Simulation summary

Mg2Pt3Pd8 in P-1 by EAM (force field) => bulk modulus B 148 GPa
KRuO3 in R-3m by SevenNet-l3i5 (machine-learned potential) => bulk modulus B 65 GPa
LaAgGa2 in Cmcm by PBEsol => bulk modulus B 78 GPa
Ti4Ta4W3 in C2/m by EAM (force field) => bulk modulus B 168 GPa
Sc2Te3 in R-3 by r2SCAN => bulk modulus B 40 GPa
BeZn2CdSeTe3 in Cm by HISS => bulk modulus B 53 GPa
MgSnBi2 in I-42d by PET-MAD-S 1.6+D3(BJ) (machine-learned potential) => bulk modulus B 35 GPa
MgAc2O4 in I4/mmm by MACE-MPA-0 (machine-learned potential) => bulk modulus B 124 GPa